Q: What does r²SCAN give for F₆GeK₂Mn [R3̄] (-1% (0001) biaxial strain)?
A: The highest spin moment of any atom is 4.581 Bohr magnetons, the strain energy is 1.140 meV/atom and the mean biaxial stress (tension positive) is -0.959 GPa.